First-principles data

compound, space group, case, functional, remark, result, observed
InAl2N3, Cmc21, "+2% biaxial strain in the (001) plane, other dimensions held", r2SCAN, -, "hole mass (harmonic mean over directions) 0.611 m_e; energy relative to the unstrained cell 12.84 meV/atom; mean in-plane stress, positive in tension 8.592 GPa", -
YSc2InN4, #123, -, PBE, -, electron effective mass 0.24 electron masses, -
Pb2ZrHfO6, Fm-3m, on the lattice of Pb2ZrTiO6, PBE, -, hole mass (harmonic mean over directions) 0.451 m_e, -
ordered Si0.5Sn0.5, #186, -, revTPSS, doubtful: it includes the strain energy of another functional's geometry, formation energy 0.17 eV per atom, -
ordered BaHf0.25Zr0.25Ti0.5O3, #38, +2% biaxial strain parallel to (100), r2SCAN, doubtful, hole mass (harmonic mean over directions) 1.423 m_e, -
CoNiSi2, #26, -1.6% biaxial strain parallel to (001), PBEsol, -, volume 11.4 Å³ per atom, -
LaScSi2O7, #5, +1.6% biaxial strain parallel to (010), r2SCAN, -, longest distance from O to its first shell of neighbours 1.685 Å; strain normal to the (010) plane -1.675 %, -
zinc indium sulfide, #82, -, PBE+D3, -, formation energy -0.79 eV per atom, -
MgCdZn4O6, #10, "+1.6% biaxial strain parallel to (001), zero out-of-plane strain", mBJ, -, calculated smallest direct gap 2.732 eV, -
ordered K0.5Rb0.5CdF3, #225, -, PET-OMat-S (machine-learned potential), -, volume 18.1 Å³ per atom, -
tetragonal BaTiO3, P4mm, -0.75% biaxial strain in the (001) plane, PBEsol, -, lattice constant a 3.930 Å; density 6.152 g/cm³; mean distance to the nearest neighbour 2.079 Å; shortest distance from O to its first shell of neighbours 1.842 Å; longest distance from O to its first shell of neighbours 1.971 Å, "unstrained BaTiO3 (P4mm): density 6.02 g/cm³ (300 K); unstrained BaTiO3 (tetragonal perovskite (E2_1), P4mm): a = 4, c = 4.03 Å"
Ge3SiO8, Cmmm, -, PBE, -, density 5.565 g/cm³; mean distance to the nearest neighbour 1.847 Å; lattice constant a 6.237 Å; lattice constant b 6.263 Å; lattice constant c 5.713 Å; mean distance from the Ge site to its 6 nearest neighbours 1.909 Å, -
MoSnS4, P-4m2, -, LDA, -, formation energy -0.44 eV per atom, -
WMoReS6, -, "isolated sheet, uniaxially strained in-plane by -1.2%, normal to a shortest lattice vector", PET-OMat-S (machine-learned potential), -, "energy relative to the unstrained cell 1.511 meV/atom; uniaxial stress, positive in tension -1.417 N/m", -
selenium, #152, -, PBEsol+D3, -, elastic constant C33 107.0 GPa; elastic constant C44 47.78 GPa; Poisson's ratio (Hill average) 0.231; longitudinal speed of sound in a polycrystal 3.690 km/s; transverse speed of sound in a polycrystal 2.181 km/s; elastic Debye temperature 249.1 K, "Se (amorphous): Poisson's ratio 0.33, longitudinal speed of sound 1.84 km/s (ultrasonic), transverse speed of sound 0.96 km/s (290 K); Se (hexagonal, P3221): Debye temperature 151.7 K (calorimetric, low-temperature limit, below 4 K)"
LaTiTaO6, #149, -, PBE, -, volume 13.8 Å³ per atom, -
Re6CdGeC2, #123, -, PBEsol, -, density 16.21 g/cm³; mean distance to the nearest neighbour 2.202 Å; lattice constant a 4.081 Å; lattice constant c 8.159 Å; mean distance from the Cd site to its 12 nearest neighbours 2.918 Å, -
strontium titanate, #38, -, GW (G0W0 from PBE), -, calculated smallest direct gap 3.815 eV, SrTiO3 (Pm-3m): smallest direct gap 3.74 eV (photoelectrolysis quantum efficiency)
RuCo4Si10, #12, "uniaxial ε_[010] = +1.5%, ε⊥ = 0", PBE, -, mean distance to the nearest neighbour 2.313 Å; shortest distance from Co to its first shell of neighbours 2.281 Å; longest distance from Co to its first shell of neighbours 2.406 Å, -
NiHgZn2, P4/mmm, -, PBE, doubtful, mean Fermi velocity 7.029 10⁵ m/s, -
MoSSe, P-6m2, -2% biaxial strain in the (0001) plane, PBE+D3(BJ), -, calculated smallest direct gap 1.148 eV, -
B2 nitinol, -, -, revPBE, doubtful, mean Fermi velocity 3.300 10⁵ m/s, -
ordered Cs0.5Li0.5NbO3, #160, -, MACE-MPA-0 (machine-learned potential), -, lowest optical phonon at the zone centre (negative if imaginary) 101.5 cm⁻¹, -
AgLi5AlSn, #160, uniaxial strain ∥ [0001]: -2.4%, LDA, -, density of states within about 0.2 eV of the Fermi level 0.324 states/eV per atom, -
SrFe2ZrO6, #123, -, r2SCAN+rVV10, -, calculated band gap 0.00 eV, -
Ag2AuSn, #156, +1% biaxial strain parallel to (0001), LDA, doubtful, density of states within about 0.2 eV of the Fermi level 0.315 states/eV per atom, -
ordered WS0.5Se1.5, #164, "P-3m1 ordering, 20% unlike pairs", PBE+D3(BJ), -, volume 19.2 Å³ per atom, -
aluminum nitride, -, +2.4% biaxial strain parallel to (0001), PBE+D4, -, lowest optical phonon at the zone centre (negative if imaginary) 246.5 cm⁻¹; mean electronic relative permittivity 4.566, unstrained AlN (P63mc): electronic permittivity 4.6
Sn2NCl, #166, -, PBE, -, volume 20.9 Å³ per atom, -
zincblende zinc sulfide, #216, -2% biaxial strain parallel to (111), WC, -, "energy relative to the unstrained cell 7.256 meV/atom; mean in-plane stress, positive in tension -3.128 GPa", -
PtLiSi, F-43m, +1% biaxial strain in the (001) plane, MACE-MPA-0 (machine-learned potential), -, volume 15.7 Å³ per atom, -
Li3FeO3, #62, -, PBE+U, -, formation energy -2.01 eV per atom, -